Calculations on a sheet of Sb4SeTe5 [P2/m] (1 layer) with PET-OMat-S+D3(BJ) (machine-learned potential) yield a cleaving energy of 0.39 J m-2.